## Hf1 N6 Nb1 Zr4 in Cm, no. 8, +1.5% biaxial strain parallel to (001)
r2SCAN meta-GGA results
cell length a: 16.91 Å
b-axis lattice constant: 3.262 Å
c: 5.533 Å
mass per unit volume: 8.314 g/cm³
avg. NN distance rNN: 2.248 Å
minimum distance from Nb to its nearest neighbors: 2.258 Å

## Hf2 N5 Nb2 Ti1 in Immm, no. 71
DFT (PBEsol) results
average volume per atom: 10.6 A^3/atom